r²SCAN predicts that the Pt<sub>Rh</sub> defect (12-fold site) in YRh<sub>3</sub>P in I4mm, no. 107 (substitution level 1/15) has a lattice constant a of 3.971 Å, a lattice constant c of 10.40 Å, a mean distance from the doped site to its 2 nearest neighbours of 2.374 Å and a change in volume per atom of 0.445 %.
r²SCAN gives the neutral Y<sub>Sr</sub> defect in SrY<sub>3</sub>In<sub>4</sub> in P4/mmm, no. 123 (periodic cell with 32 atoms) a mean outward shift of the defect site's first shell of neighbours of -0.068 Å and a largest shift of a host atom of 0.068 Å.
r²SCAN gives the (11-20) surface of ScCrAs<sub>2</sub> in R-3m, no. 166 (film 5.6 angstroms in thickness) a surface energy of 1.42 J/m2.
PBEsol predicts that a (110)-oriented film of WRu<sub>2</sub>Si (≈8-Å-thick layer, indices in the ordered crystal's lattice basis) has a calculated band gap of 0.00 eV.
r²SCAN predicts that Se substituting for Te in Cu3TaTe4 in P-43m (1 in 16) has a calculated widest gap near the Fermi level of 1.268 eV and a calculated gap between filled and empty levels of 1.268 eV.
r2SCAN+D4 gives the (001) surface of CaAlF<sub>6</sub> in Fm-3m, no. 225 (film 12.1 angstroms in thickness) a work function of 9.69 eV.
r²SCAN predicts that the P<sub>O</sub> defect (site 4 of 5) in LiHFeAsO<sub>5</sub> in P-1, no. 2 (substitution level 1/20) (remark: not the ground state) has a substitution energy of 4.91 eV.
r²SCAN gives the neutral V<sub>Hg</sub> defect (site 1 of 3) in CdHgSTe in P3m1, no. 156 (periodic cell with 36 atoms) (remark: doubtful: the moment doesn't fit the electron count, so bands are partly filled on this k-mesh) a net spin moment of the cell of 0.572 μB and a largest spin moment on one atom of 0.051 μB.
PBEsol predicts that the Sb<sub>P</sub> defect (next to 1 Al and 3 Ga) in Ga<sub>6</sub>AlP<sub>2</sub>As<sub>5</sub> in Cm, no. 8 (substitution level 1/6) has a calculated widest gap near the Fermi level of 0.849 eV and a calculated gap between filled and empty levels of 0.849 eV.
PBEsol gives Mg<sub>2</sub>NiCu<sub>3</sub> in R-3m, no. 166 a density of states within about 0.4 eV of the Fermi level of 0.403 states/eV per atom.
HSE06 gives Ti<sub>2</sub>CoAl in R3m, no. 160 a net magnetic moment of 0.41 μB/atom.
mBEEF gives the neutral V<sub>Sc</sub> defect in CaScIn<sub>6</sub> in P4/mmm, no. 123 (32-atom cell, chemical potentials of the pure elements) (remark: doubtful: it includes the strain energy of another functional's geometry) a formation energy of 1.72 eV.
PBEsol predicts that the (10-10) surface of Zn<sub>2</sub>Al<sub>3</sub> in P-3m1, no. 164 (film 9.7 angstroms in thickness) (remark: doubtful) has a density of states within about 0.2 eV of the Fermi level of 0.371 states/eV per atom.
r²SCAN predicts that the (110) surface of Ti<sub>2</sub>MoCu in Fm-3m, no. 225 (film 4.3 angstroms in thickness) has a mean distance to the nearest neighbour of 2.506 Å, a distance between the film's outermost nuclei of 2.019 Å and a shortest distance between two atoms of 2.489 Å.
r²SCAN gives Mg<sub>2</sub>Sn<sub>3</sub>O<sub>8</sub> in C2/m, no. 12 a formation energy of -2.16 eV/atom.
r²SCAN gives the (100) surface of Au2Sn in I4/mmm (13.0 Å film) a work function of 4.58 eV.